DFT results

According to PET-OMat-S (machine-learned potential), WNi (P4/mmm) has an elastic constant C44 of 147.9 GPa, a Poisson's ratio (Hill average) of 0.335, a longitudinal speed of sound in a polycrystal of 4.898 km/s, a transverse speed of sound in a polycrystal of 2.438 km/s and an elastic Debye temperature of 343.2 K. At the LDA level, BeGeAs₂ (R3m) (remark: doubtful) shows an elastic constant C44 of 48.57 GPa. At the PET-OMat-S (machine-learned potential) level, AuYTe₂ (P3m1) (remark: doubtful: it relaxed to a cell whose proportions differ from the given one's by over 8%) shows an elastic constant C44 of 2.96 GPa, a Poisson's ratio (Hill average) of 0.335, a longitudinal speed of sound in a polycrystal of 1.996 km/s, a transverse speed of sound in a polycrystal of 0.994 km/s and an elastic Debye temperature of 101.3 K. At the SevenNet-0 (machine-learned potential) level, In2BAs3 (P3m1) shows an elastic constant C44 of 13.03 GPa, a Poisson's ratio (Hill average) of 0.372, a Vickers hardness (empirical estimate) of 2.376 GPa, a longitudinal speed of sound in a polycrystal of 3.776 km/s, a transverse speed of sound in a polycrystal of 1.703 km/s and an elastic Debye temperature of 199.0 K.